Calculated properties

formula & space group & case & method & largest long-lived d-shell local moment in the paramagnetic state [Bohr magnetons] & maximum equal-time d-shell moment [Bohr magnetons] \\
\hline
Ti$_4$CrCN$_4$ & R3m, No. 160 & V$_{\mathrm{C}}^{0}$, 40-site supercell & PBEsol+DMFT & 2.421 & 2.766 \\